AlTi2C [No. 194], argon at an interstitial site (Ar_{i}), minimum-energy Ar site, neighbors: 2 Ti and 3 Al, with Al dislodged from host lattice sites by DFT (r2SCAN) → shortest Ar-Ti interatomic distance 2.35 Å, shortest Ar-Al interatomic distance 2.59 Å, off-centre distance of argon from the closest ideal aluminum site (vacated) 1.76 Å
reaction Ru(CH3)Cp(CO)2* → Ru(CH3)Cp(CO)* + CO* on Ru(0001) precovered with 1.9 (Cp) per nm², in-plane cell area 1.59 nm² by rev-vdW-DF2 → TS Ru···C distance (bond cleavage) 2.46 Å, magnitude of the imaginary frequency at the transition state in the rigid-slab approximation 59 cm-1, net Bader charge of the adsorbate at the transition state -0.87 e, ZPE difference between transition state and initial state -0.03 eV
baddeleyite (ZrO2), gallium at the zirconium position (Ga_{Zr}), total magnetization (μB): 2 for q = +1, 1 for q = 0, metastable minimum for q = 0 by hybrid DFT (HSE06) (remark: the same atoms are lower as another defect; the host itself traps this carrier about as well) → ε(+1/0) − Ev 0.64 eV, Ec − ε(+1/0) 4.65 eV
amorphous In-Zn oxide (In:Zn = 1:3), Zn atom (bonded to 4 O at 1.88 to 2.02 Å), defect-free, quenched sample 5 by r2SCAN with semicore states (remark: such values missed their lab check; a learned potential made the glass) → electric quadrupole interaction constant C_Q(⁶⁷Zn) 24.5 MHz
reaction Al(acac)Cl* → AlCl* + acac* on Al-terminated NiAl(100), acac: acetylacetonate by optB88-vdW//rev-vdW-DF2 (remark: this method puts whole depositions too far uphill) → surface reaction energy ΔE, each adsorbate in its own cell 0.13 eV
the reaction Si2H6* → 2 SiH3* on Si-terminated tetragonal WSi2(112) precovered with 8.0 Cl per nm², 1.24 nm² cell by harmonic transition-state theory on r2SCAN+rVV10//rev-vdW-DF2 (remark: the same calculation in rev-vdW-DF2 missed its lab check on clean surfaces' barriers; the surface itself rearranges; the layer has a lower arrangement that the search missed; may include a further rebuilding of the surface; no saddle, and the path may rise further) → decadic logarithm of the forward rate coefficient in s⁻¹ at 200 °C -16.1, decadic logarithm of the forward rate coefficient in s⁻¹ at 300 °C -10.7, decadic logarithm of the forward rate coefficient in s⁻¹ at 400 °C -6.9
zinc-blende SiGe [No. 216], nickel at the silicon position (Ni_{Si}), an ordered alloy, charge -2, spin 1, about C3v symmetry, nucleus: Si with 4 Ge at 2.40 to 2.41 Å, 3.87 Å from the atom with the most spin, mean of 6 alike by hybrid DFT (HSE06) (remark: the isotropic part lacks core polarization) → ²⁹Si A-tensor principal component of least magnitude -12.0 MHz, ²⁹Si principal hyperfine coupling constant (intermediate in magnitude) -12.5 MHz, largest-magnitude principal value of the ²⁹Si hyperfine tensor -16.1 MHz
GaAl3P4 [P-43m], K on Ga's site, an ordered alloy by hybrid DFT (HSE06) → zero-phonon line (ZPL) for electron capture at q = -1 0.96 eV, relaxation energy for electron capture in charge state -1 0.19 eV, average phonon energy ⟨ħω⟩ for electron trapping at a defect of charge -1 42 meV, Huang–Rhys factor S (lower bound, electron capture, q = -1) 4.6, classical electron capture barrier ΔEb (initial charge -1) 0.76 eV, luminescence peak if a centre of charge -1 captures an electron radiatively 0.77 eV
α-GaN, manganese–phosphorus complex (Mn_{Ga}–P_{N}), energetically preferred configuration in each charge state by DD-r2SCAN (remark: not checked against measurements) → P_min (q = +2, EF at VBM), lowest principal value of the elastic dipole tensor Pij (P > 0 for expansion) 11.2 eV, middle eigenvalue of the elastic dipole tensor, charge state +2, EF at the valence band maximum (positive for lattice expansion) 19.2 eV, maximum eigenvalue of the elastic dipole tensor Pij for q = +2 and EF = E_VBM (positive = expansive) 19.2 eV
reaction SiH3N(CH3)2* → SiH2N(CH3)2* + H* on Si-terminated MnP-type RhSi(011) (axes b < a < c) precovered with 3.8 PF3 per nm², in-plane cell area 1.58 nm² by rev-vdW-DF2 (remark: this method missed its lab check on clean surfaces' barriers; the layer rearranges into a higher form than its reference, and a lower one may exist) → transition-state level on the energy profile, with the gas-phase reactant as zero -0.86 eV, TS energy shift, covered minus clean surface, gas-referenced 0.85 eV
non-crystalline Al2O3 layer over a non-crystalline InGaZn4O7 underlayer, O atom (bonded to 1 H at 1.00 Å, 1 Al at 1.91 Å and 2 Zn at 2.02 Å; bonded to the added H; 0.5 Å into the amorphous InGaZn4O7 from the interface) at W on Zn's site with added H (charge +5; 1.9 Å into the amorphous InGaZn4O7 from the interface) in a stack by r2SCAN ΔSCF on HSE06 geometries (remark: atoms' shifts narrowly missed their lab check; one small model of the interface; includes a wider rearrangement of the stack; an unsure alignment) → O 1s binding energy shift relative to the average inside the defect-free amorphous InGaZn4O7 2.22 eV
pristine Co(0001), C atom (bonded to 3 H and C) of intact adsorbed EtI, areal coverage of 1.19 per square nanometer by r2SCAN ΔSCF on r2SCAN+rVV10 geometries (remark: not checked against measurements; at best metastable, as a reacted form is lower) → initial-state part of the C 1s shift (relative to C bonded to 3 H and C in gaseous EtI, after adding the adsorbate-free surface's work function) 1.10 eV
S substituted for the threefold N of a dangling bond backed by two Si and one Ga, near the interface of Si3N4 with the polar faces of GaN, 1.4 Å deep in a-Si3N4 on Ga-face GaN (0001), interface 1 by DFT (r2SCAN) (remark: one site in one model; shallow levels aren't counted) → stable charge from the valence band maximum to the conduction band minimum of GaN 0.00 e
Si dangling bond (backed by two Si and one Ge) with added NH2 near the interface of SiO2 on Si0.5Ge0.5(001) strained to Si, Si0.5Ge0.5 side of interface 2, d = 0.8 Å by DFT (r2SCAN) (remark: one site in one model; the site was built around H, so may be tight; a lower structure may be missing; its depth differs with its charge; not checked against measurements) → ΔE of passivation with N2 and H2 molecular references at EF = E_midgap(Si0.5Ge0.5), negative = exothermic -2.00 eV, ΔEr of passivation by NH3 releasing 1/2 H2 (ΔEr < 0 exothermic), EF = midgap of Si0.5Ge0.5 -1.01 eV
tetragonal (P42/nmc) ZrO2 with Tb on 18.8% of the cation sites and compensating vacancies on 4.69% of the O sites, stress-free, one quasi-random Zr26Tb6O61 cell by DFT (PBEsol) (remark: not checked against measurements; nearer to cubic than to tetragonal) → shortest lattice parameter of the pseudocubic cell 5.133 Å, intermediate pseudo-cubic cell parameter 5.140 Å, longest edge of the pseudocubic cell 5.140 Å
In diffusion along the Cu(111)/Ru(0001) coincidence interface, coincidence lattice with 13:12 surface cells, θ = 16.1°, ε(Ru) = -2.7%, -2.7% by DFT (PBEsol) (remark: the same calculation in r2SCAN missed its lab check; an idealized interface) → excess energy of In on a substitutional site over the most favorable In configuration there 0.00 eV, ΔE(In_Cu–V_Cu) vs. the lowest-energy In configuration there 0.63 eV
hydroxylated (001) surface of anatase TiO2 with 4.7 terminal OH groups per nm², C atom (in C9H24N3Ti; bonded to 2 H, N and C; one of 3 alike) of the adsorbed product of the step O-H* + Ti(NEtMe)4 → O-Ti(NEtMe)3* + HNEtMe, areal coverage of 0.78 per square nanometer by HSE06 ΔSCF on r2SCAN+rVV10 geometries (remark: not checked against measurements; the real surface's full reconstruction is left out; the product may have lower forms) → core-level C 1s binding-energy shift (relative to C bonded to 2 H, N and C in gaseous Ti(NEtMe)4) -0.14 eV
initially bare GaAs(110), after adsorbing 5.9 Br per nm², 1.35 nm² cell by RPBE//r2SCAN+rVV10 (remark: a rebuilt layer, which a real surface needn't reach; r2SCAN+rVV10 missed its lab check on level shifts) → shift of the vacuum level from the unmodified surface, relative to the potential deep in the slab 1.12 eV
Mn diffusion along the coincidence interface of Cu(111) with two sheets of 2H-MoS2, 19:12 surface unit cells, twist angle 6.6°, in-plane strain in MoS2 of -0.2% and -0.2% by r2SCAN+rVV10 (remark: the same calculation in r2SCAN missed its lab check; an idealized interface) → segregation energy referenced to the solute's lowest-energy site in bulk Cu (negative values favor segregation) -0.05 eV
reaction of water with Si(SiH3)3-Cl (a cluster model for silicon previously etched with a halogen) that breaks the Si-Cl bond in aqueous solution, 6 additional explicit water molecules, pure water, direct pathway without an adduct by LC-ωPBE-D3(BJ)/SMD//B3LYP-D4 (remark: this method missed its lab check) → G_rel of the reactant complex (RC) at 25 °C, with the infinitely separated reactants set to zero 23.5 kJ mol⁻¹, transition-state free energy relative to infinitely separated reactants at 25 °C (Si–O bond forms as Si–Cl bond breaks, with H transfer) 31.1 kJ mol⁻¹, ΔGPC relative to isolated reactants (T = 25 °C) 0.3 kJ mol⁻¹
α-Ga2O3 (R-3c) with 1.56 % of the Ga atoms substituted by Ce, i.e. 6.5×10²⁰ Ce per cm³, non-SOC calculation, ordered array of neutral impurities, host at its undoped r2SCAN lattice constants by LAK on r2SCAN geometries (remark: not checked against measurements; dopant states pin the Fermi level, so the carrier count is an estimate) → mean energy of the second-lowest majority-spin Ce f level in the conduction band (above the valence band edge) 5.63 eV, bottom of the second-lowest majority-spin Ce f level in the conduction band (above the valence band edge) 5.56 eV, top of the second-lowest majority-spin Ce f level in the conduction band (above the valence band edge) 5.73 eV, filling of the second-lowest majority-spin Ce f level in the conduction band 0.0 %, share on Ce of the second-lowest majority-spin Ce f level in the conduction band 89 %
one tin atom adsorbed on a 1T-phase SnS2 monolayer by r2SCAN+rVV10 (remark: this method missed its lab check on metal adatoms; may depend on the cell and k-mesh) → atomic adsorption energy with respect to the isolated atom (negative means binding) -2.334 eV
NiSi [No. 62], pair of off-center substitutional N atoms on Ni sites, MnP type structure, 96-site supercell, 2.60 Å apart, on lattice sites 2.65 Å apart, sharing no host neighbours, one N beside 3 Si, one N beside 3 Si and 1 Ni by DFT (r2SCAN) → off-center displacement of N 1.11 Å
H interstitial defect near the HfO2–GaN(0001) interface, 1.1 Å into the amorphous HfO2 from interface 1, the Ga face, (0001), of GaN against HfO2, bonded to 1 O at charge +1, bonded to 1 Ga + 1 Hf at charge -1, Fermi level at the VBM of GaN, against H2 molecules by HISS (remark: one site in one model; not checked against measurements) → formation energy for a defect charge of +1 -3.51 eV